* α-Al2O3, La dopant on an Al site complexed with a Ga dopant on an Al site (LaAl–GaAl), charge +1, spin 1/2, about C1 symmetry, nucleus: O with 3 Al at 1.87 to 2.00 Å and 1 O at 2.13 Å, with the most spin: PBEsol on HSE06 geometries ¹⁷O isotropic hyperfine coupling constant -29.8 MHz, anisotropic ¹⁷O hyperfine coupling constant b (A∥ = a + 2b) -68.9 MHz, CQ(¹⁷O) -5.87 MHz, spin-up minus spin-down electron count in the atom's Voronoi cell 0.430 electrons
* o-HfO2 (#29), Si dopant on a Hf site complexed with a N dopant on an O site (SiHf–NO), charge 0, spin 1/2, on the O site with 3 Hf at a mean 2.10 Å, about C1 symmetry, nucleus: O with 1 Si at 1.73 Å and 2 Hf at 2.19 to 2.46 Å, 2.4 Å from the atom with the most spin: r2SCAN on HSE06 geometries (remark: this charge is never the stable one; the electron may be partly the host's own; in a test radical the isotropic part was over 25% off the all-electron value) ¹⁷O isotropic hyperfine coupling constant -32.8 MHz, anisotropic ¹⁷O hyperfine coupling constant b (A∥ = a + 2b) -13.6 MHz